crystal, symmetry, functional, remark, enthalpy of mixing ΔH_mix with respect to pure Fm-3m gold and Fm-3m cobalt [meV/atom]
CoAu3, "Pm-3m, no. 221", LAK, not the ground state; doubtful: it includes the strain energy of another functional's geometry, 152.9
Co3Au, "Pm-3m, no. 221", PBE, doubtful: it includes the strain energy of another functional's geometry, 169.1